Relaxed structures from a DFT study of these cases:
- bis(ethylcyclopentadienyl)ruthenium adsorbed on a full inhibitor layer of aniline (bound by aniline → C6H6N* + ½ H2; 4.0 per nm²) on Ru(0001), with a quarter layer of O in hcp hollows (2×2)
- the reaction Ru(EtCp)2 → C14H17Ru* + H* (by C-H scission, on the surface's metal atoms; Ru(EtCp)2 = bis(ethylcyclopentadienyl)ruthenium) at a full inhibitor layer of aniline (bound by aniline → C6H6N* + ½ H2; 4.0 per nm²) on Ru(0001), with a quarter layer of O in hcp hollows (2×2)
- the reaction Ru(EtCp)2 → C14H17Ru* + H* (by C-H scission, with the H going to the surface's O; Ru(EtCp)2 = bis(ethylcyclopentadienyl)ruthenium) at a full inhibitor layer of aniline (bound by aniline → C6H6N* + ½ H2; 4.0 per nm²) on Ru(0001), with a quarter layer of O in hcp hollows (2×2)
- the reaction [C6H6N]H* + Ru(EtCp)2 → [C6H6N]Ru(EtCp)* + EtCpH (Ru(EtCp)2 = bis(ethylcyclopentadienyl)ruthenium) at a full inhibitor layer of aniline (bound by aniline → C6H6N* + ½ H2; 4.0 per nm²) on Ru(0001), with a quarter layer of O in hcp hollows (2×2)
- bis(ethylcyclopentadienyl)ruthenium adsorbed on a full inhibitor layer of aniline (bound by aniline → C6H6N* + ½ H2; 4.0 per nm²), less one molecule per cell, on Ru(0001), with a quarter layer of O in hcp hollows (2×2)
- the reaction Ru(EtCp)2 → C14H17Ru* + H* (by C-H scission, on the surface's metal atoms; Ru(EtCp)2 = bis(ethylcyclopentadienyl)ruthenium) at a full inhibitor layer of aniline (bound by aniline → C6H6N* + ½ H2; 4.0 per nm²), less one molecule per cell, on Ru(0001), with a quarter layer of O in hcp hollows (2×2)
- the reaction Ru(EtCp)2 → C14H17Ru* + H* (by C-H scission, with the H going to the surface's O; Ru(EtCp)2 = bis(ethylcyclopentadienyl)ruthenium) at a full inhibitor layer of aniline (bound by aniline → C6H6N* + ½ H2; 4.0 per nm²), less one molecule per cell, on Ru(0001), with a quarter layer of O in hcp hollows (2×2)
- the reaction [C6H6N]H* + Ru(EtCp)2 → [C6H6N]Ru(EtCp)* + EtCpH (Ru(EtCp)2 = bis(ethylcyclopentadienyl)ruthenium) at a full inhibitor layer of aniline (bound by aniline → C6H6N* + ½ H2; 4.0 per nm²), less one molecule per cell, on Ru(0001), with a quarter layer of O in hcp hollows (2×2)

They can include metastable forms and reference structures, such as a clean host or a free molecule. Learned potentials proposed many of the starting structures, and made any amorphous part.

A slab (C36H36N6O7Ru112), relaxed in r2SCAN+rVV10 with the first 56 atoms held:
197
Lattice="14.2712 0 0 -7.1356 12.3592 0 0 0 27.5" pbc="T T F"
Ru 4.077 0.589 6
Ru 11.213 0.589 6
Ru -0.51 1.471 6
Ru 6.626 1.471 6
Ru 2.039 2.354 6
Ru 9.174 2.354 6
Ru 4.587 3.237 6
Ru 11.723 3.237 6
Ru 0 4.12 6
Ru 7.136 4.12 6
Ru 2.548 5.003 6
Ru 9.684 5.003 6
Ru -2.039 5.885 6
Ru 5.097 5.885 6
Ru 0.51 6.768 6
Ru 7.645 6.768 6
Ru -4.078 7.651 6
Ru 3.058 7.651 6
Ru -1.529 8.534 6
Ru 5.607 8.534 6
Ru 1.019 9.417 6
Ru 8.155 9.417 6
Ru -3.568 10.299 6
Ru 3.568 10.299 6
Ru -1.019 11.182 6
Ru 6.116 11.182 6
Ru -5.606 12.065 6
Ru 1.529 12.065 6
Ru 5.606 0.294 8.126
Ru 12.742 0.294 8.126
Ru 1.019 1.177 8.126
Ru 8.155 1.177 8.126
Ru 3.568 2.06 8.126
Ru 10.703 2.06 8.126
Ru -1.019 2.943 8.126
Ru 6.116 2.943 8.126
Ru 1.529 3.826 8.126
Ru 8.665 3.826 8.126
Ru 4.078 4.708 8.126
Ru 11.213 4.708 8.126
Ru -0.51 5.591 8.126
Ru 6.626 5.591 8.126
Ru 2.039 6.474 8.126
Ru 9.174 6.474 8.126
Ru -2.549 7.357 8.126
Ru 4.587 7.357 8.126
Ru 0 8.239 8.126
Ru 7.136 8.239 8.126
Ru -4.587 9.122 8.126
Ru 2.548 9.122 8.126
Ru -2.039 10.005 8.126
Ru 5.097 10.005 8.126
Ru 0.51 10.888 8.126
Ru 7.645 10.888 8.126
Ru -4.077 11.771 8.126
Ru 3.058 11.771 8.126
Ru 4.088 0.588 10.22
Ru -0.517 1.512 10.248
Ru 9.179 2.344 10.224
Ru 0.009 4.12 10.236
Ru 5.096 5.886 10.215
Ru -4.073 7.642 10.225
Ru 1.028 9.401 10.239
Ru 6.129 11.173 10.242
Ru 11.205 0.606 10.255
Ru 6.639 1.442 10.261
Ru 2.062 2.384 10.276
Ru 4.572 3.223 10.256
Ru 11.73 3.195 10.277
Ru 7.149 4.142 10.257
Ru 2.54 4.978 10.258
Ru 9.652 4.997 10.259
Ru -2.035 5.903 10.254
Ru 7.647 6.74 10.261
Ru 0.499 6.788 10.253
Ru 3.069 7.669 10.271
Ru -1.523 8.498 10.276
Ru 5.578 8.551 10.269
Ru 8.179 9.437 10.277
Ru -3.588 10.272 10.257
Ru 3.578 10.265 10.251
Ru -1.007 11.203 10.258
Ru -5.609 12.036 10.254
Ru 1.516 12.077 10.258
Ru 12.766 0.301 12.261
Ru 1.014 1.18 12.303
Ru 6.131 2.942 12.259
Ru 8.605 3.902 12.344
Ru 4.084 4.708 12.279
Ru 11.201 4.714 12.283
Ru -0.503 5.587 12.273
Ru 9.119 6.397 12.323
Ru 2.048 6.472 12.319
Ru 4.583 7.392 12.331
Ru 7.103 8.239 12.304
Ru -2.041 10.026 12.296
Ru 0.49 10.983 12.334
Ru -4.052 11.76 12.264
Ru 3.061 11.756 12.321
Ru 5.723 0.297 12.359
Ru 8.113 1.111 12.358
Ru 10.804 2.018 12.436
Ru 3.572 2.145 12.425
Ru -1.087 2.886 12.431
Ru 1.646 3.8 12.443
Ru 6.711 5.557 12.365
Ru -2.452 7.328 12.405
Ru -0.075 8.164 12.405
Ru 2.617 9.123 12.431
Ru -4.604 9.185 12.418
Ru 5.057 9.967 12.445
Ru 7.779 10.854 12.425
O 4.136 0.539 13.534
O 9.112 2.366 13.508
O -4.106 7.565 13.516
O 0.957 9.444 13.524
O 6.179 11.233 13.549
O 0.001 4.175 13.554
O 5.1 5.868 13.56
N 3.525 10.383 13.741
H 1.58 0.518 13.901
H 10.322 4.505 13.974
H 7.701 7.563 13.956
H -1.244 10.406 13.987
N 12.04 2.373 14.142
N 2.712 3.047 14.143
N -1.251 7.65 14.147
N -5.441 10.081 14.15
H 12.446 1.55 14.577
H 3.302 3.74 14.599
H -1.093 6.751 14.597
N 2.008 6.759 14.613
H 1.178 7.348 14.554
H 2.808 7.388 14.553
H -4.814 10.735 14.615
C 1.249 1.202 14.756
C 7.325 8.27 14.761
C -1.879 9.921 14.784
C 10.974 4.438 14.883
C 2.048 2.302 15.113
C 11.731 3.292 15.147
C -1.699 8.567 15.103
C 8.085 9.394 15.111
C 3.501 10.514 15.134
H 4.869 12.152 15.149
H 5.954 6.773 15.386
H 7.067 12.023 15.433
H 2.017 9.008 15.476
H -2.495 11.857 15.453
C 0.517 0.524 15.729
H 10.016 6.186 15.654
C 6.48 7.669 15.69
C -2.407 10.81 15.721
C 4.271 11.502 15.767
C 10.626 5.322 15.896
H -0.044 5.533 15.876
C 2.028 6.126 15.892
C 2.701 9.694 15.943
H 4.112 6.521 16.162
C -2.017 8.145 16.399
C 8.033 9.845 16.436
C 2.155 2.642 16.463
C 12.158 3.07 16.46
C 0.86 5.632 16.468
C 3.212 6.138 16.627
H 12.769 2.202 16.676
H 2.797 3.466 16.749
H -1.853 7.11 16.67
H -5.615 10.677 16.733
C 6.366 8.182 16.973
C -2.767 10.364 16.983
C 0.607 0.894 17.065
C 4.277 11.627 17.145
C 11.026 5.071 17.203
C -2.552 9.029 17.321
C 7.17 9.256 17.346
C 2.716 9.82 17.325
C 1.45 1.939 17.428
C 11.791 3.94 17.475
H 12.013 0.044 17.603
H 5.685 7.735 17.687
H -3.173 11.058 17.71
H 0.059 0.339 17.817
C 0.865 5.249 17.801
H 2.086 9.166 17.918
C 3.512 10.778 17.939
C 3.213 5.727 17.953
H 10.73 5.742 18
H -0.055 4.887 18.244
H -2.799 8.673 18.315
H 7.122 9.642 18.358
H 1.558 2.22 18.47
H 12.097 3.724 18.493
H 4.136 5.756 18.52
C 2.031 5.308 18.555
H 3.519 10.878 19.018
H 2.025 5.015 19.598

A slab (C50H54N6O7Ru113), relaxed in r2SCAN+rVV10 with the first 56 atoms held:
230
Lattice="14.2712 0 0 -7.1356 12.3592 0 0 0 30" pbc="T T F"
Ru 4.077 0.589 6
Ru 11.213 0.589 6
Ru -0.51 1.471 6
Ru 6.626 1.471 6
Ru 2.039 2.354 6
Ru 9.174 2.354 6
Ru 4.587 3.237 6
Ru 11.723 3.237 6
Ru 0 4.12 6
Ru 7.136 4.12 6
Ru 2.548 5.003 6
Ru 9.684 5.003 6
Ru -2.039 5.885 6
Ru 5.097 5.885 6
Ru 0.51 6.768 6
Ru 7.645 6.768 6
Ru -4.078 7.651 6
Ru 3.058 7.651 6
Ru -1.529 8.534 6
Ru 5.607 8.534 6
Ru 1.019 9.417 6
Ru 8.155 9.417 6
Ru -3.568 10.299 6
Ru 3.568 10.299 6
Ru -1.019 11.182 6
Ru 6.116 11.182 6
Ru -5.606 12.065 6
Ru 1.529 12.065 6
Ru 5.606 0.294 8.126
Ru 12.742 0.294 8.126
Ru 1.019 1.177 8.126
Ru 8.155 1.177 8.126
Ru 3.568 2.06 8.126
Ru 10.703 2.06 8.126
Ru -1.019 2.943 8.126
Ru 6.116 2.943 8.126
Ru 1.529 3.826 8.126
Ru 8.665 3.826 8.126
Ru 4.078 4.708 8.126
Ru 11.213 4.708 8.126
Ru -0.51 5.591 8.126
Ru 6.626 5.591 8.126
Ru 2.039 6.474 8.126
Ru 9.174 6.474 8.126
Ru -2.549 7.357 8.126
Ru 4.587 7.357 8.126
Ru 0 8.239 8.126
Ru 7.136 8.239 8.126
Ru -4.587 9.122 8.126
Ru 2.548 9.122 8.126
Ru -2.039 10.005 8.126
Ru 5.097 10.005 8.126
Ru 0.51 10.888 8.126
Ru 7.645 10.888 8.126
Ru -4.077 11.771 8.126
Ru 3.058 11.771 8.126
Ru 4.091 0.582 10.22
Ru 11.198 0.611 10.238
Ru -0.509 1.513 10.245
Ru 9.168 2.351 10.221
Ru 0.01 4.117 10.24
Ru 5.098 5.884 10.22
Ru 0.5 6.792 10.248
Ru -4.074 7.642 10.232
Ru 1.032 9.402 10.244
Ru -3.587 10.277 10.248
Ru 3.575 10.257 10.244
Ru 6.124 11.171 10.235
Ru 6.635 1.445 10.265
Ru 2.061 2.382 10.281
Ru 4.569 3.227 10.258
Ru 11.724 3.197 10.271
Ru 7.15 4.145 10.269
Ru 2.542 4.975 10.261
Ru 9.65 4.998 10.275
Ru -2.04 5.903 10.254
Ru 7.651 6.739 10.268
Ru 3.069 7.672 10.27
Ru -1.511 8.498 10.276
Ru 5.582 8.548 10.272
Ru 8.173 9.443 10.272
Ru -0.998 11.204 10.256
Ru -5.613 12.045 10.26
Ru 1.511 12.074 10.257
Ru 12.751 0.299 12.241
Ru 1.006 1.164 12.301
Ru 6.125 2.944 12.272
Ru 4.076 4.71 12.294
Ru 11.193 4.703 12.294
Ru -0.491 5.588 12.261
Ru 9.112 6.399 12.348
Ru 2.046 6.488 12.281
Ru 4.567 7.388 12.343
Ru 7.128 8.229 12.309
Ru -2.009 10.025 12.29
Ru 3.057 11.748 12.293
Ru -4.064 11.768 12.263
Ru 5.73 0.284 12.355
Ru 8.11 1.111 12.356
Ru 10.784 2.015 12.404
Ru 3.569 2.139 12.407
Ru -1.107 2.879 12.42
Ru 8.617 3.912 12.368
Ru 6.712 5.57 12.367
Ru -2.449 7.333 12.402
Ru -0.057 8.149 12.432
Ru -4.612 9.209 12.38
Ru 5.043 9.975 12.439
Ru 7.763 10.876 12.433
Ru 0.48 10.975 12.35
Ru 1.651 3.798 12.476
Ru 2.602 9.094 12.467
O 4.14 0.533 13.514
O 9.115 2.362 13.513
O -4.105 7.601 13.495
O 6.144 11.266 13.548
O -0.012 4.174 13.556
O 5.096 5.879 13.575
O 0.952 9.451 13.552
N 3.54 10.417 13.726
H -2.787 9.924 13.959
N 12.014 2.277 14.118
N 2.696 2.947 14.149
H -2.308 4.991 14.079
N -1.27 7.603 14.137
H 6.538 8.675 14.069
N -5.44 10.172 14.127
H 0.248 1.854 14.16
H 12.241 1.379 14.541
H 3.38 3.521 14.64
H -0.976 6.744 14.598
H -4.859 10.871 14.588
C 0.967 1.373 14.845
H 1.317 6.432 14.782
C 7.375 8.337 14.754
C -1.98 9.851 14.758
C 11.363 4.497 14.878
C 2.224 1.956 15.023
C 11.511 3.124 15.108
H 6.381 4.251 15.116
H 2.78 5.477 15.068
C -1.481 8.584 15.101
C 8.421 9.22 15.058
C 3.525 10.7 15.091
H 1.546 11.555 15.068
H 6.278 6.61 15.344
H 3.449 8.059 15.381
H -2.368 11.853 15.413
H 7.594 2.169 15.55
C 2.116 6.207 15.527
H 5.487 9.908 15.462
H -3.626 6.376 15.622
C 7.09 7.272 15.602
H 6.653 12.327 15.587
C 0.496 0.407 15.739
C -1.991 10.879 15.7
C 2.415 11.334 15.679
C 10.76 5.317 15.829
H 4.708 5.677 15.756
C 4.637 10.412 15.898
C 6.137 3.662 15.998
C 2.804 7.456 16.005
C 3.037 1.5 16.066
H 0.29 4.197 16.125
H 4.041 1.889 16.162
C 6.824 2.486 16.248
C 11.073 2.588 16.323
C -5.141 9.043 16.254
C -1.132 8.34 16.431
H 11.167 1.521 16.497
H -4.323 9.715 16.491
N 4.445 5.271 16.645
H -0.809 7.343 16.705
C 1.282 0.01 16.808
C 1.532 5.737 16.841
C 7.822 7.075 16.76
H 1.721 3.638 16.936
C 5.131 4.132 16.89
C 2.559 0.555 16.956
C 0.926 4.387 17.003
C 10.322 4.771 17.028
C -1.566 10.642 17.001
C 2.448 11.694 17.017
C 2.078 7.965 17.107
C 8.827 7.983 17.094
C 4.666 10.803 17.228
C 10.487 3.409 17.271
C 6.552 1.731 17.39
H 7.6 6.224 17.393
C -1.175 9.357 17.371
H 1.592 12.194 17.449
H 2.076 8.984 17.462
H -6.221 11.629 17.509
H 7.088 0.814 17.583
C 1.331 6.865 17.656
H -1.58 11.447 17.725
H 3.198 0.231 17.77
H 9.855 5.402 17.773
H 5.552 10.596 17.82
C 3.576 11.453 17.798
C 4.861 3.334 18.027
Ru 3.471 6.588 17.951
H 9.401 7.854 18.005
H 10.136 2.978 18.203
C 5.564 2.17 18.271
H -0.241 3.161 18.343
C 0.127 4.187 18.281
H -0.742 4.849 18.319
H 5.994 8.032 18.308
H -0.889 9.149 18.397
H 0.709 6.906 18.539
H 4.041 3.637 18.665
H 3.605 11.775 18.833
C 5.206 7.57 18.88
H 5.902 5.457 19.122
H 3.715 9.21 19.149
H 5.323 1.58 19.151
H 0.744 4.38 19.164
C 5.165 6.217 19.338
C 4.004 8.188 19.334
C 3.246 7.216 20.049
C 3.974 5.984 20.086
H 2.287 7.384 20.519
H 4.212 3.941 20.634
H 2.586 4.566 20.867
C 3.647 4.816 20.958
C 3.98 5.114 22.424
H 5.042 5.342 22.538
H 3.414 5.972 22.789
H 3.745 4.257 23.057

A slab (C43H44N6O7Ru113), relaxed in r2SCAN+rVV10 with the first 56 atoms held:
213
Lattice="14.2712 0 0 -7.1356 12.3592 0 0 0 30" pbc="T T F"
Ru 4.077 0.589 6
Ru 11.213 0.589 6
Ru -0.51 1.471 6
Ru 6.626 1.471 6
Ru 2.039 2.354 6
Ru 9.174 2.354 6
Ru 4.587 3.237 6
Ru 11.723 3.237 6
Ru 0 4.12 6
Ru 7.136 4.12 6
Ru 2.548 5.003 6
Ru 9.684 5.003 6
Ru -2.039 5.885 6
Ru 5.097 5.885 6
Ru 0.51 6.768 6
Ru 7.645 6.768 6
Ru -4.078 7.651 6
Ru 3.058 7.651 6
Ru -1.529 8.534 6
Ru 5.607 8.534 6
Ru 1.019 9.417 6
Ru 8.155 9.417 6
Ru -3.568 10.299 6
Ru 3.568 10.299 6
Ru -1.019 11.182 6
Ru 6.116 11.182 6
Ru -5.606 12.065 6
Ru 1.529 12.065 6
Ru 5.606 0.294 8.126
Ru 12.742 0.294 8.126
Ru 1.019 1.177 8.126
Ru 8.155 1.177 8.126
Ru 3.568 2.06 8.126
Ru 10.703 2.06 8.126
Ru -1.019 2.943 8.126
Ru 6.116 2.943 8.126
Ru 1.529 3.826 8.126
Ru 8.665 3.826 8.126
Ru 4.078 4.708 8.126
Ru 11.213 4.708 8.126
Ru -0.51 5.591 8.126
Ru 6.626 5.591 8.126
Ru 2.039 6.474 8.126
Ru 9.174 6.474 8.126
Ru -2.549 7.357 8.126
Ru 4.587 7.357 8.126
Ru 0 8.239 8.126
Ru 7.136 8.239 8.126
Ru -4.587 9.122 8.126
Ru 2.548 9.122 8.126
Ru -2.039 10.005 8.126
Ru 5.097 10.005 8.126
Ru 0.51 10.888 8.126
Ru 7.645 10.888 8.126
Ru -4.077 11.771 8.126
Ru 3.058 11.771 8.126
Ru 4.091 0.582 10.218
Ru 11.195 0.612 10.238
Ru -0.511 1.514 10.241
Ru 9.168 2.353 10.221
Ru 0.008 4.115 10.238
Ru 5.099 5.884 10.226
Ru -4.069 7.638 10.235
Ru 1.029 9.406 10.235
Ru -3.584 10.274 10.249
Ru 3.578 10.265 10.237
Ru 6.128 11.172 10.232
Ru 6.633 1.447 10.265
Ru 2.06 2.38 10.274
Ru 4.567 3.235 10.274
Ru 11.725 3.196 10.268
Ru 7.149 4.144 10.269
Ru 2.545 4.971 10.275
Ru 9.65 4.999 10.273
Ru -2.038 5.904 10.254
Ru 7.654 6.739 10.266
Ru 0.51 6.786 10.254
Ru 3.066 7.672 10.261
Ru -1.51 8.495 10.277
Ru 5.587 8.555 10.266
Ru 8.175 9.441 10.273
Ru -1.001 11.204 10.255
Ru -5.609 12.04 10.254
Ru 1.511 12.077 10.256
Ru 12.75 0.303 12.235
Ru 0.999 1.15 12.286
Ru 6.12 2.946 12.275
Ru 11.194 4.702 12.293
Ru -0.487 5.581 12.259
Ru 2.07 6.476 12.295
Ru 4.565 7.424 12.322
Ru 7.125 8.227 12.304
Ru -2.009 10.021 12.292
Ru 0.478 10.981 12.34
Ru -4.062 11.759 12.261
Ru 3.056 11.754 12.301
Ru 5.73 0.284 12.354
Ru 8.107 1.111 12.356
Ru 10.782 2.016 12.403
Ru 3.564 2.123 12.407
Ru -1.113 2.874 12.422
Ru 8.617 3.912 12.366
Ru 4.054 4.713 12.352
Ru 6.721 5.574 12.37
Ru 9.114 6.402 12.35
Ru -2.436 7.33 12.414
Ru -0.047 8.141 12.412
Ru 2.609 9.121 12.419
Ru -4.609 9.202 12.38
Ru 5.05 9.983 12.434
Ru 7.77 10.868 12.432
Ru 1.63 3.765 12.478
O 4.145 0.521 13.515
O 9.115 2.367 13.51
O -4.098 7.595 13.498
O 0.959 9.449 13.521
O 6.154 11.274 13.537
O -0.026 4.165 13.562
O 5.09 5.979 13.605
N 3.547 10.405 13.724
H -2.766 9.835 14.018
N 11.997 2.277 14.122
N 2.606 2.822 14.134
H -2.318 4.993 14.064
N -1.214 7.594 14.142
H 6.558 8.641 14.12
N -5.43 10.147 14.125
H 0.156 1.769 14.206
H 12.215 1.378 14.547
H 3.262 3.432 14.634
H -0.902 6.739 14.598
H -4.841 10.85 14.57
H 5.978 4.284 14.682
H 2.134 7.973 14.705
C 7.365 8.353 14.848
C -1.929 9.828 14.775
C 0.871 1.283 14.884
C 11.348 4.503 14.865
C 2.149 1.827 15.007
H 0.961 5.555 15.041
C 11.501 3.133 15.11
C -1.327 8.603 15.098
C 8.436 9.22 15.088
C 3.521 10.596 15.108
H 7.502 2.8 15.197
H 1.43 11.123 15.186
Ru 3.901 5.582 15.268
C 2.4 7.226 15.437
H 5.596 10.126 15.391
H -2.348 11.833 15.392
N 5.339 4.265 15.486
C 1.759 5.973 15.64
H -3.626 6.393 15.596
H 6.209 6.701 15.572
C -1.887 10.894 15.672
H 6.544 12.29 15.691
C 0.409 0.33 15.794
C 10.763 5.337 15.815
C 7.053 7.351 15.763
C 2.336 10.98 15.762
C 4.683 10.427 15.879
C 2.992 1.344 16.018
H 4.005 1.721 16.086
H 0.117 3.72 16.115
C 7.021 2.688 16.164
C 11.086 2.614 16.34
C -5.103 9.076 16.275
C 5.857 3.43 16.449
C 3.436 7.338 16.406
C -0.76 8.446 16.368
H 11.185 1.548 16.53
H 4.114 8.168 16.517
H -4.258 9.73 16.458
H -0.297 7.5 16.629
H 8.453 1.271 16.843
C 2.307 5.34 16.806
C -5.909 12.263 16.827
C 2.527 0.405 16.923
C 7.785 7.21 16.931
C -1.289 10.739 16.914
C 10.35 4.809 17.03
C 7.559 1.825 17.1
C 2.329 11.162 17.136
C 0.262 3.908 17.181
C 8.838 8.087 17.187
C 4.666 10.646 17.249
H 2.3 3.242 17.276
C 10.527 3.451 17.291
C 3.367 6.182 17.255
C -0.752 9.501 17.265
C 1.734 4.145 17.509
H -0.353 4.77 17.454
H -6.269 11.534 17.542
H 7.53 6.423 17.632
H 1.398 11.434 17.62
H -1.252 11.575 17.602
H 3.189 0.057 17.709
H -0.116 3.039 17.721
C 5.265 3.272 17.715
H 9.898 5.451 17.774
H 5.581 10.508 17.816
H 4.365 3.822 17.946
C 3.488 11.009 17.891
H 3.999 6 18.113
H 9.421 7.993 18.097
H 10.201 3.037 18.238
H -0.296 9.362 18.239
C 6.967 1.679 18.353
C 5.818 2.409 18.648
H 1.856 4.301 18.587
H 3.471 11.166 18.963
H 7.397 1.01 19.091
H 5.345 2.306 19.619
